At the HSE06 level, a Ti interstitial in 1T-TiS<sub>2</sub> (remark: further charges may be stable) shows a transition level (+4/+3) above E<sub>v</sub> of 0.59 eV, a transition level (+4/+3) below E<sub>c</sub> of 0.04 eV, a triple donor level (+3/+2) above E<sub>v</sub> of 0.60 eV, a triple donor level (+3/+2) below E<sub>c</sub> of 0.02 eV, a double donor level (+2/+1) above E<sub>v</sub> of 0.62 eV and a double donor level (+2/+1) below E<sub>c</sub> of 0.00 eV.
At the HSE06 level, the C–Hf complex (C<sub>N</sub>–Hf<sub>Al</sub>) in w-AlN shows a transition level (+3/+1) above E<sub>v</sub> of 0.03 eV, a transition level (+3/+1) below E<sub>c</sub> of 5.57 eV, a donor level (+1/0) above E<sub>v</sub> of 1.04 eV, a donor ionization energy (+1/0) of 4.55 eV, an acceptor ionization energy (0/−1) of 5.59 eV and an acceptor level (0/−1) below E<sub>c</sub> of 0.01 eV.
According to HSE06, O vacancy in Sr3ZnPtO6 (space group R-3c) (remark: further charges may be stable) has a double donor level (+2/+1) above E<sub>v</sub> of 0.33 eV, a double donor level (+2/+1) below E<sub>c</sub> of 4.06 eV, a donor level (+1/0) above E<sub>v</sub> of 1.30 eV and a donor ionization energy (+1/0) of 3.09 eV.
At the r²SCAN level, the Ge–Hf complex (Ge<sub>Al</sub>–Hf<sub>Al</sub>) in alpha-Al<sub>2</sub>O<sub>3</sub> (space group R-3c) shows a transition level (+2/0) above E<sub>v</sub> of 3.90 eV, an acceptor ionization energy (0/−1) of 5.93 eV and a double acceptor level (−1/−2) above E<sub>v</sub> of 6.23 eV.
At the DD-RSH-CAM level, a vacant O site in CuNbO<sub>3</sub> (space group C2/m) (Wyck. 4i, x/a = 0.13, y/b = 0, z/c = 0.44) (remark: further charges may be stable) shows a transition level (+2/0) above E<sub>v</sub> of 2.02 eV and a transition level (+2/0) below E<sub>c</sub> of 1.10 eV.
At the DD-RSH-CAM level, Sn substituting for Sb in Sb<sub>2</sub>S<sub>3</sub> (space group C2/m) (Wyck. 4i, x/a = 0.13, y/b = 0, z/c = 0.49) shows a transition level (+1/−1) above E<sub>v</sub> of 0.73 eV and a transition level (+1/−1) below E<sub>c</sub> of 1.02 eV.
At the r2SCAN with HSE06 band edges level, S substituting for O in clinocervantite (SbO<sub>2</sub>) (at (0.19, 0.45, 0.68), Wyckoff 8f) shows a transition level (+4/+3) above E<sub>v</sub> of 0.19 eV, a transition level (+4/+3) below E<sub>c</sub> of 3.32 eV, a triple donor level (+3/+2) above E<sub>v</sub> of 0.30 eV, a triple donor level (+3/+2) below E<sub>c</sub> of 3.21 eV, a donor level (+1/0) above E<sub>v</sub> of 1.00 eV and a donor ionization energy (+1/0) of 2.51 eV.
According to HSE06, a Se interstitial in alpha-SnSe (space group Pnma) has a transition level (0/−2) above E<sub>v</sub> of 0.89 eV and a transition level (0/−2) below E<sub>c</sub> of 0.15 eV.
According to r2SCAN with HSE06 band edges, a Zr-on-K antisite defect in K<sub>2</sub>ZrGe<sub>2</sub>O<sub>7</sub> (space group C2/c) has a transition level (+3/+1) above E<sub>v</sub> of 2.71 eV, a transition level (+3/+1) below E<sub>c</sub> of 3.23 eV, a transition level (+1/−3) above E<sub>v</sub> of 4.55 eV and a transition level (+1/−3) below E<sub>c</sub> of 1.39 eV.
At the r2SCAN with HSE06 band edges level, a H interstitial defect in CaGa<sub>2</sub>As<sub>2</sub> (space group P6<sub>3</sub>/mmc) shows an acceptor ionization energy (0/−1) of 0.01 eV and an acceptor level (0/−1) below E<sub>c</sub> of 0.47 eV.
According to HSE06, Co substituting for Ga in In<sub>3</sub>GaO<sub>6</sub> (space group Ia-3) has a donor level (+1/0) above E<sub>v</sub> of 0.78 eV, a donor ionization energy (+1/0) of 1.96 eV, an acceptor ionization energy (0/−1) of 1.77 eV and an acceptor level (0/−1) below E<sub>c</sub> of 0.98 eV.
At the HSE06 level, the Cd–Si complex (Cd<sub>Ga</sub>–Si<sub>Ga</sub>) in wurtzite GaN (space group P6<sub>3</sub>mc) shows a donor level (+1/0) above E<sub>v</sub> of 0.10 eV and a donor ionization energy (+1/0) of 3.10 eV.
According to r2SCAN with HSE06 band edges, an O interstitial in MgSn<sub>2</sub>O<sub>5</sub> (space group Cmcm) has a double donor level (+2/+1) above E<sub>v</sub> of 0.78 eV, a double donor level (+2/+1) below E<sub>c</sub> of 2.82 eV, a donor level (+1/0) above E<sub>v</sub> of 1.09 eV, a donor ionization energy (+1/0) of 2.51 eV, a transition level (0/−2) above E<sub>v</sub> of 2.95 eV and a transition level (0/−2) below E<sub>c</sub> of 0.65 eV.
According to HSE06, interstitial K in KCdSb (space group P4/nmm) has a donor level (+1/0) above E<sub>v</sub> of 0.36 eV and a donor ionization energy (+1/0) of 0.01 eV.
At the r2SCAN with HSE06 band edges level, interstitial Al in BaAl4S7 (space group Pmn21) (remark: further charges may be stable) shows a triple donor level (+3/+2) above E<sub>v</sub> of 1.18 eV, a triple donor level (+3/+2) below E<sub>c</sub> of 2.98 eV, a double donor level (+2/+1) above E<sub>v</sub> of 2.19 eV and a double donor level (+2/+1) below E<sub>c</sub> of 1.96 eV.
According to r²SCAN, C on Si's site next to Hf on Si's site in β-Si3N4 (space group P63/m) (remark: some electrons of C_Si–Hf_Si(-4) may be the host's own; C_Si–Hf_Si(-4) may not be converged) has a transition level (−3/−4) above E<sub>v</sub> of 4.82 eV.